DFT results

1. hydroxylated α-Al2O3(0001) surface with 15.3 bridging OH groups per nm², Fe atom (in C4FeO4; bonded to 4 C, and to O of the surface) of the adsorbed product of the step Fe(CO)5 → Fe(CO)4* + CO, coverage 0.73 per nm²: r²SCAN+rVV10 (remark: the product may have lower forms) smallest bond length d(Fe–C) 1.75 Å, largest bond length d(Fe–C) 1.79 Å, distance from adsorbate Fe to the bonded surface O atom 2.14 Å, height relative to the topmost heavy atom of the surface before adsorption 2.2 Å
2. perovskite-phase SrTiO3 with Ca occupying 1 of the Sr sites and Zr occupying 1 of the Ti sites in 8 formula units, one quasi-random cell, stress-free, space group P1, pseudocubic axes a ≤ b ≤ c, single domain at 0 K and fixed strain: r²SCAN+rVV10 with PBEsol's Born charges and ε∞ (remark: this method missed its lab check; the perovskite cell's tilts and polarity may come from its cation order; the cell is polar, so this may be a frozen ferroelectric's response; omits the quantum motion that keeps real SrTiO3 non-polar) lowest principal static k-value 72.3, intermediate principal component of the diagonalized static dielectric tensor 113, largest principal component of the total (electronic + ionic) static dielectric tensor 140
3. α-quartz SiO2(10-10) surface with 7.6 vicinal silanols/nm², band of the O-H stretch of hydrogen-bonded OH bonded to Si (the higher in wavenumber of 2 such; one mode per cell) at the reacting site after the step O-H* + HfCl4 → O-HfCl3* + HCl, 1.3 nm² cell: rev-vdW-DF2 (remark: the product may have lower forms) avg. bond length (stretching bonds) 0.985 Å
4. titanium (P6_3/mmc), [1-100]-oriented open step edge on the (0001) face, unreconstructed, one layer high, from the vicinal (11-27) surface with terraces 5.1 Å wide, mean of two alternating steps: DFT (PBEsol) decrease in step formation energy per step period upon structural relaxation 46 meV, excess broken bonds over the flat terrace per repeat unit of the step edge (bond length ≤ 3.41 Å) 4, period along the step edge 5.02 Å, step height 2.30 Å
5. non-crystalline In–Ga–Zn oxide with [In]:[Ga]:[Zn] = 5:1:3, O atom (bonded to 2 In and 1 Ga; to 3 In and 1 Ga without the defect; 3.85 Å from the defect) at interstitial H (charge +1; as a hydroxyl; nearest metals In at 2.5 Å, Ga at 2.5 Å, Zn at 2.9 Å, In at 2.9 Å and In at 3.1 Å): LAK on r²SCAN geometries (remark: such values missed their lab check; a learned potential made the glass; includes a lasting rearrangement of the glass) ¹⁷O C_Q 3.36 MHz
6. ZnSe (F-43m) with N on 6.25% of the Se sites (1.4×10²¹ cm⁻³), periodic array of neutral dopants, at the undoped r2SCAN lattice, no spin-orbit coupling: r2SCAN meta-GGA (remark: not checked against measurements) impurity scattering potential for holes (rms matrix element times cell volume) at q = 0.78 Å⁻¹ and 0.21 eV from the valence band edge 4 eV Å³
7. amorphous Ga-Zn oxide (Ga:Zn = 1:5), O atom (of a hydroxyl; neighbours Zn at 1.92 Å (which has 4 O), Zn at 2.08 Å (5 O), Zn at 2.09 Å (4 O); H at 1.003 Å; 1.0 Å from the defect) at interstitial H (charge +1; as a hydroxyl; nearest metals Zn at 2.5 Å, Zn at 2.6 Å, Zn at 2.6 Å, Zn at 2.7 Å and Zn at 2.7 Å): r2SCAN meta-GGA (remark: not checked against measurements; a learned potential made the glass; includes a lasting rearrangement of the glass; without the cell's charged background, about 0.2 eV higher per unit of positive charge; with the core hole its sign may differ) initial-state O 1s core-level shift (CLS) from the mean O binding energy in the defect-free film 0.85 eV, initial-state chemical shift of the O 1s XPS binding energy from the same atom's defect-free value 0.90 eV
8. amorphous In-Ga-Zn oxide (In:Ga:Zn = 1:3:6), O atom (neighbours Zn at 1.92 Å (which has 3 O), Zn at 1.96 Å (4 O), Zn at 2.03 Å (3 O), In at 2.35 Å (5 O); 2.66 Å from the defect) at an O vacancy (charge 0; the missing O was bonded to 1 Ga and 3 Zn; nearest metals Zn at 1.4 Å, Ga at 1.6 Å, Zn at 2.4 Å, Zn at 2.6 Å and Zn at 3.3 Å), 1 eV broadening, energy scale calibrated to ZnO's measured peak: r²SCAN with half a core hole (remark: not checked against measurements; a learned potential made the glass; includes a lasting rearrangement of the glass) absolute height of the 1st of 3 peaks in the oxygen K-edge absorption spectrum 0.99 Mb, σ_peak (O K-edge, 2nd of 3 peaks) 0.95 Mb, O K-edge XANES intensity at the top of peak 3 of 3 (as a cross section) 0.59 Mb
9. otherwise H-terminated Si(110), band of the Si-H stretch of SiH bonded to Ge and two Si (one mode per cell) beside the reacting site before the step PH3(g) → PH2* + H* (at two bonded surface atoms (bare Ge and bare Ge)), 1.3 nm² cell: DFT (PBEsol) (remark: not checked against measurements) I_IR per cell (E ⊥ surface) 6.7 km/mol
10. gas-phase oxidative addition MoCp2 + GeH4 → MoH(GeH3)Cp2: transition-state theory with Eckart tunneling on ωB97M-V//ωB97X-D3(BJ) (remark: this method missed its lab check on rates; spin-contaminated; needs a change of spin, so may be far slower; another path, which needs no crossing of spins, may set the rate; may be far slower at low pressure) log10(k_∞/cm³ molecule⁻¹ s⁻¹) at 100 °C on the singlet surface -17.7, log10(k_∞/cm³ molecule⁻¹ s⁻¹) at 200 °C on the singlet surface -16.6, log10(k_∞/cm³ molecule⁻¹ s⁻¹) at 300 °C on the singlet surface -15.9, log10(k_∞/cm³ molecule⁻¹ s⁻¹) at 400 °C on the singlet surface -15.4
11. hafnium zirconate (Pc), defect pair of a H interstitial defect and a C-on-O substitution (H_i–C_O), on the O site with 2 Hf + 2 Zr neighbours at a mean 2.19 Å, net spin 1 μB at charge 0 and 0 μB at charge -1, in a metastable form at charge 0: DD-r²SCAN + one-dimensional multiphonon theory with HSE06 coupling (remark: one charge is never the lowest (negative U); the host also self-traps holes; from an extrapolated curve; other routes probably dominate; such values missed their lab check badly, and real capture can be far faster) hole trapping cross-section at room temperature, direct multiphonon mechanism, trap charge -1 before capture 6.4e-22 cm²
12. NH3* + I* → NH2* + HI* on Al/Cu-terminated η2-CuAl(001) (b < c < a setting): optB88-vdW//rev-vdW-DF2 (remark: the same calculation in rev-vdW-DF2 missed its lab check; a lower minimum lies just before the saddle) reaction barrier referenced to the separately adsorbed reactants 1.94 eV